α-cristobalite SiO2(101) with 4.9 single silanols per nm², band of the bend of OH bonded to Si (mixed with the Si-O stretch of OH bonded to Si; motion of the slab's own bonds; the 2nd highest in wavenumber of 3 such; one mode per cell) at the reacting site after the step Hf-O-H* + ZnEt2 → Hf-O-ZnEt* + C2H6 (earlier: HfCl4 binds at O-H and loses Cl as HCl, then H2O replaces the grafted group's Cl with OH, releasing HCl (three times)), 1.6 nm² cell | rev-vdW-DF2 (remark: such values missed their lab check in r2SCAN+rVV10; the product may have lower forms) | harmonic wavenumber 1006 cm-1